Calculated properties

3BS (Pb4O2(SO4)(OH)2) by r2SCAN+rVV10 => mean Pb Bader volume 24.1 Å³, mean H Bader volume 3.1 Å³, mean S Bader volume 3.6 Å³, mean O Bader volume 15.2 Å³
YCu5In7 (Imm2, No. 44) by r2SCAN => minimum Cu–In interatomic distance 2.67 Å, distance between nearest copper atoms 2.69 Å, minimum Y–In interatomic distance 3.13 Å